Calculated properties

| crystal | system | method | remark | result |
|---|---|---|---|---|
| adsorbate-free β-Si3N4(0001) | surface N atom (bonded to 2 Si, and to Zn of the adsorbate; 0.2 Å below the adsorbate-free surface's top heavy atom; N-Si 1.69 to 1.73 Å, N-adsorbate Zn 1.95 Å) beside reacted ZnEt2 (split into C2H5Zn (on N and Si) and C2H5 (on Si)), coverage 0.67 per nm² | r2SCAN ΔSCF on r2SCAN+rVV10 geometries | its lab check passed, but had no case like this; the surface is metastable, as it has a lower form; other products may be lower | N 1s binding energy (referenced to the vacuum level of the adsorbate-free surface, calibrated to one measured line) 402.12 eV; N 1s chemical shift referenced to the substrate's own N 1s line -0.52 eV; initial-state contribution to the N 1s core-level shift relative to the substrate peak -0.24 eV; final-state contribution to the N 1s core-level shift relative to the substrate peak -0.28 eV |
| amorphous Al2O3 between TiN(001) electrodes with 5.2 more O per nm² | N atom (bonded to 6 Ti at 1.97 to 2.55 Å; 2.2 Å from the defect's centre; 1.9 Å into the electrode from the electrode's outer plane) at interstitial O (3.2 Å into the electrode from the electrode's outer plane) in a stack | PBEsol ΔSCF on r2SCAN geometries | atoms' shifts narrowly missed their lab check; one small model of the interface; the stack has a lower, rebuilt form | N 1s BE (vs. EF, calibrated to one measured line) 396.66 eV; N 1s core-level shift relative to the mean binding energy inside the defect-free electrode -0.84 eV; N 1s initial-state shift with respect to the average binding energy in the electrode interior of the defect-free stack -0.59 eV; N 1s CLS, final-state part (ref. electrode interior mean, no defect) -0.25 eV |